Calculated properties

compound	space group	system	functional	lowest optical phonon at the zone centre (negative if imaginary) [cm⁻¹]
cubic Pb₃NSb	Pm3̄m	-	r2SCAN	-248.3
tetragonal ZrSi₃	I4/mmm	with the lattice vectors of ZrGa₃	PET-MAD-S 1.6 (machine-learned potential)	-63.45